Calculated properties

| compound | case | functional | remark | result |
|---|---|---|---|---|
| bare TiN(100) | reaction LaCp3 → C15H14La* + H* (by C-H scission, on the surface's metal atoms; LaCp3 = tris(cyclopentadienyl)lanthanum) at a full inhibitor layer of butanethiol (bound by BuSH → C4H9S* + ½ H2; 5.6 per nm²), less one molecule per cell,, 1.78 nm² cell | r²SCAN+rVV10 | not checked against measurements; from a constrained structure, not a true saddle; the inhibitors move aside, over an unknown barrier; the reference layer relaxed to a lower form | transition-state energy (relative to the separated reactants) 2.66 eV; activation barrier (from the adsorbed state) 3.49 eV; shift of the transition-state energy by the inhibitor (inhibited less uninhibited surface, each at its best site) 2.79 eV |
| amorphous HfO2 with 6.7 F per nm² | reaction MoO2Cl2 → MoO2Cl* + Cl* at a full inhibitor layer of (dimethylamino)trimethylsilane (bound by SiMe3(NMe2) + F* → C2H6N* + SiC3H9F; 2.5 per nm²), 1.19 nm² cell | r²SCAN+rVV10 | not checked against measurements; from a constrained structure, not a true saddle; one patch of a glass that a learned potential made; the slab has a lower form | transition-state energy (relative to the separated reactants) -0.91 eV; activation barrier (from the adsorbed state) 0.46 eV; shift of the transition-state energy by the inhibitor (inhibited less uninhibited surface, each at its best site) 0.03 eV |
| bare W(110) | reaction [C4H10O3P]H* + MoF6 → [C4H10O3P]MoF5* + HF at a full inhibitor layer of butylphosphonic acid (bound by BuPO3H2 → PC4H10O3* + ½ H2; 5.4 per nm²), 1.48 nm² cell | rev-vdW-DF2//r²SCAN+rVV10 | not checked against measurements; an unconfirmed saddle; its electronic state is in doubt | transition-state energy (relative to the separated reactants) -0.43 eV |
| amorphous SiO2 with 4.1 OH per nm² | reaction O-H* + Ru(EtCp)2 → O-Ru(EtCp)* + EtCpH (Ru(EtCp)2 = bis(ethylcyclopentadienyl)ruthenium) at a full inhibitor layer of (dimethylamino)dimethyl(3,3,3-trifluoropropyl)silane (bound by SiMe2(C2H4CF3)(NMe2) + H* → SiC5H10F3* + C2H7N; 2.1 per nm²), less one molecule per cell,, 1.45 nm² cell | optB88-vdW//r²SCAN+rVV10 | not checked against measurements; from a constrained structure, not a true saddle; one patch of a glass that a learned potential made; the slab has a lower form | transition-state energy (relative to the separated reactants) 0.95 eV; activation barrier (from the adsorbed state) 2.42 eV |
| clean Ru(0001) surface | reaction C6H18NSi2* + H2 → SiMe3(NHSiMe3) + H* at a full inhibitor layer of hexamethyldisilazane (bound by SiMe3(NHSiMe3) → Si2C6H18N* + ½ H2; 1.9 per nm²), in-plane cell area 1.57 nm² | RPBE//r²SCAN+rVV10 | r2SCAN+rVV10 missed its lab check on layers' densities and losses; a barrierless path may exist; a higher saddle may lie on the way | transition-state energy (relative to the separated reactants) 0.32 eV; largest barrier from a minimum on the path itself 1.02 eV |
| clean Cu(111) surface | reaction [C6H6N]* + Ru(acac)2(CO)2 → acac* + [C6H6N]Ru(acac)(CO)2 (Ru(acac)2(CO)2 = bis(acetylacetonato)dicarbonylruthenium) at a full inhibitor layer of aniline (bound by aniline → C6H6N* + ½ H2; 5.4 per nm²), in-plane cell area 1.48 nm² | optB88-vdW//r²SCAN+rVV10 | not checked against measurements; a surface atom is drawn up, over an unknown barrier; from a constrained structure, not a true saddle | transition-state energy (relative to the separated reactants) 2.06 eV; activation barrier (from the adsorbed state) 2.78 eV |